Q: What does transition-state theory on HSE06-D3(BJ)//r²SCAN+rVV10 give for the reaction CH2* → CH* + H* (decomposition of an adsorbed fragment; the group's H moves to a surface Si atom that is two bonds from its site) bridging the two atoms of one dimer (Si and Si) on otherwise clean pseudomorphic Si0.5Ge0.5(001)-2×1 on Si (−2.0% in-plane strain) (2.36 nm² cell) (remark: r2SCAN+rVV10 missed its lab check on barriers; one random arrangement of the alloy)?
A: The log10 of the rate constant in s⁻¹ at 400 °C is -4.8, the log10 of the rate constant in s⁻¹ at 600 °C is -0.7, the log10 of the rate constant in s⁻¹ at 800 °C is 1.9 and the log10 of the rate constant in s⁻¹ at 1000 °C is 3.7.

Q: What does transition-state theory on RPBE//r²SCAN+rVV10 give for the reaction TiCl4 → TiCl3* + Cl* (dissociative adsorption) on Ru(0001)-(2×2)-O surface (0.25 ML, hcp sites) (1.01 nm² cell) (remark: r2SCAN+rVV10 missed its lab check on barriers; the saddle may be that of another motion)?
A: The log10 of the rate coefficient in s⁻¹ for crossing the barrier out of the adsorbed state at 100 °C is 8.5, the log10 of the rate coefficient in s⁻¹ for crossing the barrier out of the adsorbed state at 200 °C is 9.3, the log10 of the rate coefficient in s⁻¹ for crossing the barrier out of the adsorbed state at 300 °C is 9.9 and the log10 of the rate coefficient in s⁻¹ for crossing the barrier out of the adsorbed state at 400 °C is 10.3.

Task: estimate the transition-state theory on r²SCAN+rVV10 result for the etch step (*O)SiF3 + HF(g) + HF(g) → *OH + HF(g) + SiF4(g) (HF breaking the last Si-O back bond, with a second HF as the proton's relay; once the site has reacted with 1 HF) on a-SiO2 with 4.1 OH/nm² (at a site where one Si atom starts bonded to F at 1.56, F at 1.57, F at 1.57, O at 1.59 Å, 1.45 nm² cell) (remark: this method missed its lab check on barriers; one patch of a glass that a learned potential made; one site of one small amorphous model; the surface is metastable, as it has a lower form).
Answer: log10 of the unimolecular rate constant in s⁻¹ at 25 °C, adsorbed state to transition state -8.3, log10 of the unimolecular rate constant in s⁻¹ at 250 °C, adsorbed state to transition state 0.4 and log10 of the unimolecular rate constant in s⁻¹ at 600 °C, adsorbed state to transition state 5.0

Task: estimate the transition-state theory on RPBE//r²SCAN+rVV10 result for the etch step (*Si)GeHF2 → *SiF + GeHF(g) (GeHF leaving) on Si(111) with one H on each top Si atom (1.15 nm² cell) (remark: r2SCAN+rVV10 missed its lab check on barriers).
Answer: log10 of the rate constant for crossing the barrier (in s⁻¹) at 25 °C -7.2, log10 of the rate constant for crossing the barrier (in s⁻¹) at 250 °C 1.4 and log10 of the rate constant for crossing the barrier (in s⁻¹) at 600 °C 6.1

Q: What does transition-state theory on HSE06-D3(BJ)//r²SCAN+rVV10 give for the reaction CH3* + H* → CH4(g) (recombinative desorption) at an atom of a step's edge and a top atom bonded to it (Si-CH3 and C-H) on 4H-polytype SiC, (000-1) surface with bilayer steps, remaining dangling bonds terminated by H (2.62 nm² cell) (remark: r2SCAN+rVV10 missed its lab check on barriers)?
A: The log10 of the rate constant in s⁻¹ at 1100 °C is 1.4, the log10 of the rate constant in s⁻¹ at 1350 °C is 3.3 and the log10 of the rate constant in s⁻¹ at 1600 °C is 4.7.

Q: What does transition-state theory on rev-vdW-DF2//r²SCAN+rVV10 give for the etch step *RhBr2 + *Br → RhBr3(g) (the Rh is an adatom, and takes Br from the terrace) on Rh(111) with 1.0×10¹⁴ Br/cm² on its terrace (0.99 nm² cell) (remark: not checked against measurements; a higher saddle may lie on the way; its electronic state is in doubt; r2SCAN+rVV10's magnetism here may be an artefact; the products lie above the transition state)?
A: The log10 of the rate constant for crossing the barrier (in s⁻¹) at 25 °C is 7.2, the log10 of the rate constant for crossing the barrier (in s⁻¹) at 250 °C is 9.6 and the log10 of the rate constant for crossing the barrier (in s⁻¹) at 600 °C is 10.8.

Q: What does transition-state theory on r²SCAN+rVV10 give for the reaction GeH4(g) → GeH3* + H* (dissociative adsorption) at the two atoms of one dimer (bare Si and bare Si) on clean Si(001)-2×1 with a single Sn atom immediately beneath the site (2.36 nm² cell) (remark: this method missed its lab check on barriers)?
A: The log10 of the rate coefficient in s⁻¹ for crossing the barrier out of the adsorbed state at 800 °C is 10.9 and the log10 of the rate coefficient in s⁻¹ for crossing the barrier out of the adsorbed state at 1000 °C is 11.1.

Task: estimate the transition-state theory on HSE06-D3(BJ)//r²SCAN+rVV10 result for the reaction Si2H6(g) → SiH3* + SiH3* (dissociative adsorption; SiH3 goes to the As atom and SiH3 to the Si atom) at the two atoms of one dimer (bare Si and bare As) on Si(001)-(2×1):H surface, apart from the reacting sites (2.36 nm² cell) (remark: r2SCAN+rVV10 missed its lab check on barriers).
Answer: log10 of the rate coefficient in s⁻¹ for crossing the barrier out of the adsorbed state at 800 °C 10.2 and log10 of the rate coefficient in s⁻¹ for crossing the barrier out of the adsorbed state at 1000 °C 10.6

Task: estimate the transition-state theory on r²SCAN+rVV10 result for the etch step *HfCl3 + *O + HF(g) + HF(g) → *HfCl3-F + *O-H + HF(g) (HF splitting its H-F bond over HfCl3 and O, with a second HF as the proton's relay) on chlorinated m-HfO2(-111), terminal Cl 2.3 nm⁻², bridging Cl 6.9 nm⁻² (1.31 nm² cell) (remark: not checked against measurements; includes the strain of a crowded layer).
Answer: log10 of the unimolecular rate constant in s⁻¹ at 25 °C, adsorbed state to transition state -4.8, log10 of the unimolecular rate constant in s⁻¹ at 250 °C, adsorbed state to transition state 1.7 and log10 of the unimolecular rate constant in s⁻¹ at 600 °C, adsorbed state to transition state 5.2

Q: What does transition-state theory on HSE06-D3(BJ)//r²SCAN+rVV10 give for the etch step (*N)3SiF + HF(g) + H2O(g) → (*N)2SiF2 + *NH + H2O(g) (HF breaking the Si-N back bond, with H2O as the proton's relay) on amorphous Si3N4 with F and NH surface densities of 4.3 and 4.3 nm⁻², respectively (at the Si that starts bonded to F at 1.58, N at 1.73, N at 1.77 and N at 1.80 Å, whose 1.77 Å bond breaks, 1.16 nm² cell) (remark: r2SCAN+rVV10 missed its lab check on barriers; its edge-sharing tetrahedra may be unusually reactive; one patch of a glass that a learned potential made; one site of one small amorphous model; the surface is metastable, as it has a lower form)?
A: The common logarithm of the rate coefficient in s⁻¹ for crossing the barrier from the adsorbed state at 25 °C is -9.1, the common logarithm of the rate coefficient in s⁻¹ for crossing the barrier from the adsorbed state at 250 °C is -0.3 and the common logarithm of the rate coefficient in s⁻¹ for crossing the barrier from the adsorbed state at 600 °C is 4.3.

Task: estimate the transition-state theory on HSE06-D3(BJ)//r²SCAN+rVV10 result for the reaction O-HfCl3* + H2O → O-HfCl2(OH)* + HCl (co-reactant's ligand exchange; following O-H* + HfCl4 → O-HfCl3* + HCl; the grafted Hf is bonded to two O and one OH of the surface) on amorphous Ta2O5 with 4.7 OH per nm² (1.27 nm² cell) (remark: r2SCAN+rVV10 missed its lab check on barriers; a lower path may exist; one patch of a glass that a learned potential made; other bonds change too; the barrier may be largely the molecule's release from another site; the products lie above the transition state).
Answer: log10 of the rate coefficient in s⁻¹ for crossing the barrier out of the adsorbed state at 400 °C 6.8

Task: estimate the transition-state theory on HSE06-D3(BJ)//r²SCAN+rVV10 result for the reaction As (adatom) + Sb (top layer) → As (top layer) + Sb (adatom) (an adatom's exchange into the top layer) on clean GaSb(110) (1.58 nm² cell) (remark: not checked against measurements; a lower path may exist).
Answer: log10 of the rate constant in s⁻¹ at 400 °C 6.9, log10 of the rate constant in s⁻¹ at 550 °C 7.9 and log10 of the rate constant in s⁻¹ at 700 °C 8.5

Task: estimate the transition-state theory on ωB97M-V//r²SCAN+rVV10 result for the reaction O-H* + O-AlMe2* → (O)2AlMe* + CH4 (later ligand exchange; following O-H* + AlMe3 → O-AlMe2* + CH4; the grafted Al is bonded to one O and one OH of the surface) on hydroxylated α-Al2O3(0001), with 15.3 bridging OH per nm² (1.37 nm² cell) (remark: r2SCAN+rVV10 missed its lab check on barriers).
Answer: log10 of the rate constant in s⁻¹ at 100 °C 2.7, log10 of the rate constant in s⁻¹ at 200 °C 4.9, log10 of the rate constant in s⁻¹ at 300 °C 6.3 and log10 of the rate constant in s⁻¹ at 400 °C 7.3

Q: What does transition-state theory on HSE06-D3(BJ)//r²SCAN+rVV10 give for the reaction P (adatom) + Si (top layer) → P (top layer) + Si (adatom) (an adatom's exchange into the top layer) on clean Si(001)-2×1 at an in-plane strain of +1.5% (2.44 nm² cell) (remark: not checked against measurements; a bare dimer is flat rather than buckled in some state; on this stretched face a flat dimer may be lower)?
A: The log10 of the rate constant in s⁻¹ at 400 °C is 6.0, the log10 of the rate constant in s⁻¹ at 600 °C is 7.6, the log10 of the rate constant in s⁻¹ at 800 °C is 8.6 and the log10 of the rate constant in s⁻¹ at 1000 °C is 9.3.

Task: estimate the transition-state theory on rev-vdW-DF2//r²SCAN+rVV10 result for the reaction AsH3(g) → AsH2* + H* (dissociative adsorption) at the two atoms of one dimer (bare Si and bare Si) on clean Si(001)-2×1 with a single Sb atom immediately beneath the site (2.36 nm² cell) (remark: r2SCAN+rVV10 missed its lab check on barriers; its electronic state is in doubt).
Answer: log10 of the rate coefficient in s⁻¹ for crossing the barrier out of the adsorbed state at 800 °C 10.0 and log10 of the rate coefficient in s⁻¹ for crossing the barrier out of the adsorbed state at 1000 °C 10.5

Task: estimate the transition-state theory on HSE06-D3(BJ)//r²SCAN+rVV10 result for the reaction H* + H* → H2(g) (recombinative desorption) at the two atoms of one dimer (Si-H and Si-H) on otherwise uncovered Si(001)-2×1 surface, one Ga atom buried just below the reacting site (2.36 nm² cell) (remark: r2SCAN+rVV10 missed its lab check on barriers).
Answer: log10 of the rate constant in s⁻¹ at 400 °C -4.8, log10 of the rate constant in s⁻¹ at 600 °C -0.6, log10 of the rate constant in s⁻¹ at 800 °C 2.0 and log10 of the rate constant in s⁻¹ at 1000 °C 3.8